DFT results

With HSE06, we obtain for substitutional W on the Hf site in monoclinic HfO2 in #14 (total magnetic moment 2 μB for q = 0 and 3 μB for q = -1) a (0/-) CTL above the VBM of 4.92 eV and a (0/-) CTL below the CBM of 0.80 eV.